Simulation summary

| Crystal | Space group | Method | Result |
|---|---|---|---|
| Sn2TeI2 | R-3m | r2SCAN+rVV10 | principal component of the electric field gradient at the tin site 0.71 ×10²¹ V/m²; η_Q(Sn) 0.00; principal component of the electric field gradient at the tellurium site 1.64 ×10²¹ V/m²; η_Q(Te) 0.00; principal component of the electric field gradient at the iodine site 1.46 ×10²¹ V/m²; η_Q(I) 0.00 |
| NbY6O12 | R-3 | r²SCAN | maximum spin moment within an atomic sphere 0.41 Bohr magnetons |
| Ga7Co5Y | Imm2 | r²SCAN | elastic stiffness constant C44 69.5 GPa; elastic stiffness constant C55 67.7 GPa; elastic stiffness constant C66 71.8 GPa |
| VCe3O6 | R-3 | r2SCAN+U | minimum V–O interatomic distance 2.10 angstrom; minimum Ce–O interatomic distance 2.32 angstrom |
| EuNaRb2F6 | I4/m | r2SCAN shifted to the HSE06 gap | refractive index extrapolated to infinite wavelength 1.40; optical permittivity ε_opt 1.96; n(589 nm) 1.40; long-wavelength Δn 0.005; birefringence Δn at 589 nm 0.005; Abbe number V_d 130 |
| IrLuGe | Pnma | r²SCAN | reflectivity at 450 nm 43 %; reflectivity at 550 nm 42 %; reflectivity at 633 nm 43 %; reflectivity at 650 nm 44 % |
| OsBaCs2O6 | Fm-3m | r²SCAN | Pugh ratio (K/G) 2.19; compressional wave velocity 4.24 km/s; transverse sound velocity 2.26 km/s; mean sound speed 2.52 km/s; characteristic Debye temperature Θ 285 K; minimal lattice thermal conductivity (k_min) 0.70 W/m·K |
| Ca6As2PBr3 | C2/m | r2SCAN+rVV10 | energy above the ground-state hull 7 meV atom⁻¹; E_coh 4.09 eV per atom; volumetric mass density 3.34 g/cm³ |
| PaCsAt6 | R-3m | r2SCAN+rVV10 | avg. Bader vol. (Cs) 43.0 Å3; avg. Bader vol. (Pa) 22.0 Å3; avg. Bader vol. (At) 56.7 Å3 |
| Al2NiSi | Pnma | r²SCAN | energy width ΔE of the hyperbolic window 0.00 eV; average interband ε₂ between 800 and 2500 nm 42 |
| Zn3Au4MgSr2 | P-4m2 | r²SCAN | gold 5d occupation number per atom 9.8; occupied Au 5d band center relative to the Fermi level -4.85 eV; zinc 3d occupation number per atom 10; occupied Zn 3d band center relative to the Fermi level -7.50 eV |
| AuPdSrGe2 | I-4m2 | r²SCAN | N(E_F) including spin-orbit coupling 0.44 per eV per atom |